Task: estimate the HSE06 result for TcAg3Br2Cl6 [C2/m, monoclinic].
Answer: calculated bandgap Eg for a single spin orientation 1.88 eV

Task: estimate the r2SCAN result for K2ZnN4H8 [P-1, triclinic].
Answer: CBM effective mass 0.46 m_e

Task: estimate the r2SCAN result for Ba2Ir2Ga2B [C2/m].
Answer: volume-normalised absorption cross-section of a small spherical particle in water over 400–700 nm 17 μm²/μm³ and volume-normalised absorption cross-section of a small spherical particle in water over 700–1350 nm 8.0 μm²/μm³

Task: estimate the r2SCAN result for Sc6MoO12 [R-3].
Answer: size of the Mo NMR quadrupolar coupling CQ 2.63 MHz and highest Mo NQR frequency 0.790 MHz